Simulation summary

According to r²SCAN, AlNiLa (space group P-62m) (+2.4% biaxial strain in the (0001) plane) has an a of 7.288 Å, a length of lattice vector c of 3.988 Å, a crystallographic density D_x of 6.097 g/cm3, a mean NN distance of 2.772 Å, a min. La–1NN distance of 2.950 Å and a maximum distance from La to its first-shell neighbors of 3.766 Å.